DFT results

LiNbO3-type zinc metagermanate (space group R3c, no. 161) by LDA → cell volume per atom 9.5 A^3/atom
BaCu₂AlS₄ (space group I4̄2m, no. 121) by SevenNet-0 (machine-learned potential) → bulk elastic modulus 52 GPa
thallium fluoride, 2D slab by PBEsol → average in-plane Young's modulus Y_2D 14.36 N/m
Sn₅S₂Se₂Te (space group R3m, no. 160) by PET-OMat-S (machine-learned potential) → stiffness matrix element C11 67.95 GPa, stiffness matrix element C12 23.76 GPa, stiffness matrix element C13 26.41 GPa, stiffness matrix element C33 31.70 GPa, stiffness matrix element C44 -8.25 GPa
Al₇N₂P₅ (space group I4̄m2, no. 119) by PBEsol → directionally averaged hole effective mass (harmonic mean) 0.375 mₑ, median optical transition energy 4.960 eV
FeTi₂Ga₂ (space group P4/mbm, no. 127) by rSCAN → near-Fermi-level density of states (DOS, window half-width ≈ 0.2 eV) 0.591 states/eV per atom, spin polarization around the Fermi energy 8.12 %, maximum local spin moment 2.654 μB
Mg₄ScAlO₇ (space group P6₃/mmc, no. 194) by rigid-ion Morse (force field) → bulk elastic modulus 153 GPa
tetragonal scheelite lutetium niobate by r2SCAN (remark: doubtful) → electron band mass 2.32 mₑ
ilmenite-type ZnSiO3 (space group R-3), +2% biaxial strain in the (10-10) plane by r2SCAN → computed energy gap 4.29 eV
MnAu₆Ag₂ (space group C2/m, no. 12), biaxial ε_∥ = -1.2%, (100) plane by r2SCAN → d_max from Ag to its first coordination shell 2.983 Å, out-of-plane strain ε_⊥ for the (100) orientation 1.596 %
Ta3MnFe2 (space group P4/mmm) by PBEsol+DMFT → largest long-lived d-shell local moment in the paramagnetic state 0.777 μB, max. instantaneous d moment 1.823 μB, quasiparticle mass enhancement 2.014
Sr₂SiS₄ (space group P2₁/m, no. 11) by HSE06 → cell volume per atom 24.7 A^3/atom
B2 ScRh by r2SCAN (remark: doubtful: two programs disagree under PBEsol) → refractive index n (λ = 589 nm) 1.661, extinction coefficient κ (λ = 193 nm) 2.748
ZrSnSe₄ (space group Imm2, no. 44) by optPBE-vdW → cell volume per atom 27.7 A^3/atom
YV₂Ru₃ (space group P4/mmm, no. 123), P = 9 GPa by r2SCAN → cell volume per atom 14.8 A^3/atom
In₃AlP₂Sb₂ (space group Amm2, no. 38), uniaxial [100] strain of -1% by PBEsol → cell volume per atom 28.2 A^3/atom
PdPt₂Al₄ (space group C2/m, no. 12) by optB88-vdW → near-Fermi-level density of states (DOS, window half-width ≈ 0.2 eV) 0.366 states/eV per atom
LaNiAs2 (space group P4/nmm), +1% biaxial strain in the (001) plane by SCAN+rVV10 → near-Fermi-level density of states (DOS, window half-width ≈ 0.2 eV) 0.694 states/eV per atom
MoReS₂Te₂ (space group Cm, no. 8) by r2SCAN+D3(BJ) → near-Fermi-level density of states (DOS, window half-width ≈ 0.4 eV) 0.234 states/eV per atom
body-centered cubic silver phosphate, uniaxial [001] strain of -0.8% by r2SCAN → threshold energy for strong absorption (10 per micrometer) 4.146 eV, optical reflectivity at a wavelength of 589 nm 12.54 %, refractive index n (λ = 589 nm) 2.095, extinction coefficient κ (λ = 589 nm) 0.056, refractive index n (λ = 193 nm) 2.008, extinction coefficient κ (λ = 193 nm) 0.942 [lab value: unstrained Ag3PO4 (cubic H2_1, P-43n): refractive index = 1.975 (at 589 nm)]
layered LiCoO2 (space group R-3m) by GW (G₀W₀@PBE) → computed E_g^dir 2.098 eV
Fe₈Ag (space group I4/mmm, no. 139), biaxial ε_∥ = -1.2%, (001) plane by EAM (force field) → cell volume per atom 12.2 A^3/atom
Hf3TiRh4As4 (space group Pm) by v2-sregTM (remark: doubtful: the average over energy may be far from the value at the Fermi level itself, and can even change the other way) → near-Fermi-level density of states (DOS, window half-width ≈ 0.4 eV) 0.306 states/eV per atom
AgAu2Fe4 (space group Cmmm) by PBEsol+DMFT → largest long-lived d-shell local moment in the paramagnetic state 2.097 μB, max. instantaneous d moment 2.510 μB